{"formula": "F occupying the oxygen site in underdense a-InGaZnO4 (ρ = 4.75 g cm⁻³)", "case": "at an O site originally bonded to Zn at 2.06 Å, In at 2.07 Å, In at 2.09 Å", "xc": "HISS", "remark": "a learned potential made the glass; not checked against measurements; one site in one model", "Fermi level, counted upwards from the conduction band minimum, at which the ion takes two electrons and parts into a neutral O vacancy and a distant ion (charge +1) [eV]": -0.58}
{"formula": "substitutional F on the O site in amorphous Ga-Zn-O (Ga:Zn = 5:1)", "case": "at an O site originally bonded to Ga at 1.81 Å, Ga at 1.87 Å, Ga at 1.96 Å", "xc": "HISS", "remark": "a learned potential made the glass; not checked against measurements; one site in one model", "Fermi level, counted upwards from the conduction band minimum, at which the ion takes two electrons and parts into a neutral O vacancy and a distant ion (charge +1) [eV]": -0.45}